Computed values

Formula & Space group & Case & Functional & Remark & Result \\
\hline
monoclinic ZrO2 & P2_1/c & interstitial zirconium, charge -1, spin 1/2, about C1 symmetry, nucleus: Zr with 7 O at 2.04 to 2.29 Å, 3.37 Å from the atom with the most spin & r2SCAN on HSE06 geometries & hardly checked against measurements for such a metal; the orbital term is left out, and may be large; the isotropic part lacks core polarization; in a test radical the isotropic part was over 25% off the all-electron value & ⁹¹Zr anisotropic hyperfine coupling constant b (A∥ = a + 2b) -0.33 MHz \\
CH3C(CH)NC/Ni(111) & - & - & rev-vdW-DF2 & this method missed its lab check & formation energy w.r.t. CH4(g) + NH3(g) + H2(g) 4.70 eV \\
β-Si3N4 (0001) with surface densities of 6.0 nm⁻² for NH2 and 6.0 nm⁻² for NH & - & F atom (in a molecule with no bond to the surface; bonded to H; accepting an H bond from N, donating an H bond to N) of intact adsorbed HF, areal coverage of 0.67 per square nanometer & PBEsol ΔSCF on r2SCAN+rVV10 geometries & its lab check passed, but had no case like this & F 1s XPS binding energy referred to the vacuum level of the surface before adsorption and calibrated to a single measured peak 688.93 eV \\
Ru(CH2CHCHCH2)/Ru(10-15) & - & - & optB88-vdW//rev-vdW-DF2 & the same calculation in rev-vdW-DF2 missed its lab check & reaction energy of formation from solid ruthenium, gaseous CH4 and gaseous H2 2.20 eV \\